compound	symmetry	case	theory	remark	result
pristine Cu(111)	-	surface Cu atom (bonded to 9 Cu, and to Se of the adsorbate; 0.1 Å above the adsorbate-free surface's top heavy atom) beside intact adsorbed H2Se, areal coverage of 1.14 per square nanometer	r2SCAN on r2SCAN+rVV10 geometries	-	ground-state QTAIM charge of Cu 0.05 e; Bader atomic charge q(Cu) in the core-hole final state, hole charge counted 0.56 e
RhSi	Pnma	(111) surface, outer planes as cut: Si/Rh/Rh/Si at depths of 0.0/0.8/1.1/1.9 Å, axes: 5.6 × 3.1 × 6.4 Å	rev-vdW-DF2	not checked against measurements; the surface reconstructs far from this termination	surface energy σ 2.25 J/m2
gaseous ScS	-	name: scandium monosulfide	binary-encounter-Bethe (BEB) theory on Hartree-Fock orbitals with an ωB97M-V threshold	not checked against measurements; Hartree-Fock's electronic state may differ from DFT's	total electron-impact ionization cross section at 50 eV 9.93 Å²; total electron-impact ionization cross section at 70 eV 9.56 Å²; total electron-impact ionization cross section at 100 eV 8.67 Å²; total electron-impact ionization cross section at 200 eV 6.30 Å²; total electron-impact ionization cross section at 500 eV 3.49 Å²; total electron-impact ionization cross section at 1000 eV 2.07 Å²
gaseous IrH(CO)4	-	10 Pa partial pressure, N$_{2}$ buffer gas at 100 Pa	unimolecular rate theory on r2SCAN-D4//PBE0-D3(BJ)	the same calculation in ωB97M-V missed its lab check on main-group rates	log₁₀ k$_{uni}$,tot (s⁻¹), upper bound for one-step decomposition at T = 100 °C -0.3; log₁₀ k$_{uni}$,tot (s⁻¹), upper bound for one-step decomposition at T = 200 °C 2.6; log₁₀ k$_{uni}$,tot (s⁻¹), upper bound for one-step decomposition at T = 300 °C 4.2; log₁₀ k$_{uni}$,tot (s⁻¹), upper bound for one-step decomposition at T = 400 °C 5.2; T(k$_{tot}$,upper = 0.01 s⁻¹) for one-step unimolecular decomposition 60 °C
amorphous In-Ga-Zn oxide (In:Ga:Zn = 1:1:2)	-	In atom (bonded to 5 O; 2.72 Å from the defect) at interstitial H (charge +1; as a hydroxyl; nearest metals Zn at 2.3 Å, In at 2.5 Å, Zn at 2.6 Å, In at 2.7 Å and Zn at 3.2 Å)	LAK on r2SCAN geometries	such values missed their lab check, which had only other elements; a learned potential made the glass	¹¹⁵In quadrupole coupling C_Q (eQV_zz/h) 194 MHz
oxidative addition CuI(g) + SiH$_{2}$Cl$_{2}$(g) → Cu(SiH$_{2}$Cl)ClI(g)	-	-	ωB97M-V//ωB97X-D3(BJ)	this method missed its lab check on transition metals' reaction enthalpies; a species has a lower, rearranged form; a species is a high-lying triplet, not what would really form	ΔH$_{r}$(T = 298 K) 202.4 kJ mol⁻¹; molar Gibbs energy change on reaction at 100 °C and a pressure of 1 bar 248.5 kJ mol⁻¹; molar Gibbs energy change on reaction at 200 °C and a pressure of 1 bar 261.8 kJ mol⁻¹; molar Gibbs energy change on reaction at 300 °C and a pressure of 1 bar 275.2 kJ mol⁻¹; molar Gibbs energy change on reaction at 400 °C and a pressure of 1 bar 288.5 kJ mol⁻¹
the gas-phase reaction WF6 + SiH3OSiOSiH3 → W(SiF(OSiH3)2)F5	-	second reactant: a molecular model of a twofold Si, which is a silylene; surface modeled: silica	ωB97X-D3(BJ)	-	q(W) (Hirshfeld, product) 0.82 e; reaction-centre Si charge in the product by Hirshfeld partitioning 0.48 e
amorphous Ga-Zn oxide (Ga:Zn = 1:5)	-	O atom (bonded to 3 Zn; to 4 Zn without the defect; 4.00 Å from the defect) at an O vacancy (charge 0; the missing O was bonded to 4 Zn; nearest metals Zn at 1.5 Å, Zn at 1.6 Å, Zn at 2.3 Å, Zn at 2.4 Å and Zn at 3.6 Å)	DFT (r2SCAN)	such values missed their lab check; a learned potential made the glass; the sign means little, as η is near 1	electric quadrupole coupling constant C_Q of the O-17 nucleus 2.65 MHz; η (EFG) 0.94